(101) surface of α-cristobalite SiO2 with 4.9 Q³ silanols/nm², band of the Si-O stretch of O bonded to Mo and Si (mixed with the symmetric Mo-O stretch of O bonded to Mo; Mo-O stretch of O bonded to Mo and Si; one mode per cell) at the reacting site after the step O-SiMe3* + MoO2Cl2 → O-MoO2Cl* + SiMe3Cl (earlier: SiMe3(NMe2) binds at O-H and loses NMe2 as HNMe2), 1.6 nm² cell | DFT-PBEsol (remark: the product may have lower forms) | average interatomic distance in the bonds that stretch 1.641 Å